DFT results

harmonic transition-state theory on optB88-vdW//rev-vdW-DF2 gives the elementary step SiCl4(ads) → SiCl3(ads) + Cl(ads) on CsCl-structured RuSi(110) terminated by both Ru and Si, at CO precoverage of 6.2 nm⁻² (surface cell area 0.97 nm²) (remark: the same calculation in rev-vdW-DF2 missed its lab check on clean surfaces' barriers; may be too fast, as any rise to the separated fragments isn't counted; DFT didn't follow the whole path) a log10 of the forward rate constant in s⁻¹ at 200 °C of -0.9, a log10 of the forward rate constant in s⁻¹ at 300 °C of 1.3, a log10 of the forward rate constant in s⁻¹ at 400 °C of 2.9 and a base-10 logarithm of the reaction probability per incident gas molecule at 300 °C, if not blocked by the layer of -9.4.